When marcasite RuP₂ is calculated with rev-vdW-DF2, the maximum phonon frequency without non-analytical term correction (NAC) is 492 cm^-1, the phonon zero-point energy is 0.056 eV atom⁻¹ and the vibrational entropy S_vib(298 K), per mol f.u. is 59.4 J/(mol K). We ran transition-state theory on r²SCAN+rVV10 on Mo(CO)6 adsorbed on a full inhibitor layer of butyltrihydroxysilane (bound by Si(nBu)(OH)3 + NH2* → SiC4H11O3* + NH3; 3.4 per nm²) on amorphous Si3N4 with 4.3 NH2 and 4.3 NH per nm² (1.16 nm² cell) (remark: not checked against measurements; one patch of a glass that a learned potential made; the slab has a lower form; with estimated vibrations) and found that its Arrhenius activation energy for molecular desorption (250 °C) is 0.37 eV, its log10 A (s⁻¹), molecular desorption, 250 °C is 16.4, its log10(k_des/s⁻¹) for molecular desorption at 150 °C is 12.0 and its log10(k_des/s⁻¹) for molecular desorption at 250 °C is 12.8. We ran transition-state theory on RPBE//r²SCAN+rVV10 on the reaction SiH4 → SiH3* + H* (dissociative adsorption) on bare TiN(100) (1.16 nm² cell) (remark: r2SCAN+rVV10 missed its lab check on barriers; its electronic state is in doubt) and found that its log10 of the number of barrier crossings per second per free site from the gas at 1 Torr, 100 °C is -9.6, its log10 of the number of barrier crossings per second per free site from the gas at 1 Torr, 200 °C is -7.0, its log10 of the number of barrier crossings per second per free site from the gas at 1 Torr, 300 °C is -5.2 and its log10 of the number of barrier crossings per second per free site from the gas at 1 Torr, 400 °C is -4.0. When a C atom (in C2H3O2; bonded to 3 H and C) of reacted acetic acid (split into C2H3O2 (on Al) and H (on N)) on bare AlN(10-10) (coverage 1.08 per nm²) is calculated with r²SCAN ΔSCF on r²SCAN+rVV10 geometries (remark: not checked against measurements; other products may be lower), the C 1s BE shift (reference: C attached to C and 3 H in AcOH vapor) is -0.69 eV, the initial-state contribution to the C 1s core-level shift relative to C bonded to 3 H and C in gas-phase AcOH is 0.48 eV and the final-state contribution to the C 1s core-level shift relative to C bonded to 3 H and C in gas-phase AcOH is -1.17 eV. We ran transition-state theory on r²SCAN+rVV10 (no better than guessing on published processes) on the initial uptake of dicarbonyl(methylcyclopentadienyl)(nitrosyl)molybdenum with no inhibitor on bare Ru(0001) versus amorphous SiO2 with 4.1 OH per nm² (precursor at 10 Pa) (remark: this method missed its lab check on sticking probabilities; first steps on ideal surfaces, not a film's selectivity; one patch of a glass that a learned potential made; the slab has a lower form; this approach missed its lab check on selectivity; uptake on Ru(0001) may be too high) and found that its log10(R_Ru(0001)/R_SiO₂) for uptake at 150 °C is 13.4, its log10(R_Ru(0001)/R_SiO₂) for uptake at 250 °C is 11.8 and its log10(R_Ru(0001)/R_SiO₂) for uptake at 350 °C is 10.7. We ran r²SCAN on a freestanding 0.61-nm-thick (100)-oriented thin film of Al₃Sc (Pm3̄m) (3 atomic layers thick, Al-terminated top and bottom, top side covered with 6 ordered N adatoms per nm²) (remark: this method missed its lab check on elements' work functions) and found that its work function Φ averaged over both faces is 4.35 eV. When the gas-phase ion-pair formation e⁻ + SiMe3(OH) → SiMe3⁺ + OH⁻ + e⁻ is calculated with r²SCAN-D4//ωB97X-D3(BJ) (remark: not checked against measurements), the reaction threshold energy from thermochemistry at 0 K is 10.04 eV. We ran ωB97M-V//ωB97X-D3(BJ) on gaseous Co(MeCp)(CO) (name: carbonyl(methylcyclopentadienyl)cobalt) and found that its weight of Co-centered 3d orbitals in the vertical-ionization hole orbital is 93 %, its weight of C-centered 2p orbitals in the vertical-ionization hole orbital is 5 % and its r.m.s. radius of the orbital that loses an electron on vertical ionisation is 0.9 Å.